Calculated properties

| crystal | space group | measured | method | result |
|---|---|---|---|---|
| NaAlSiO₄ | No. 1 | - | r2SCAN+rVV10 | lowest optical vibration at Γ 41 cm⁻¹; highest vibration at Γ, with the longitudinal shift 1115 cm⁻¹ |
| CaAl | No. 63 | - | r2SCAN | density 2.03 g/cm³; energy above competing phases 32 meV/atom; cohesive energy 3.10 eV/atom; states at Fermi level 0.44 per eV per atom |
| rock-salt PbTe | Fm-3m | formation enthalpy = -73.2 kJ/mol (B1, 298 K) | r2SCAN+rVV10 | formation energy -0.49 eV per atom |
| BaCd₂Sn₂ | No. 139 | - | r2SCAN | density 6.76 g/cm³; energy above competing phases 45 meV/atom; cohesive energy 2.57 eV/atom; states at Fermi level 0.41 per eV per atom |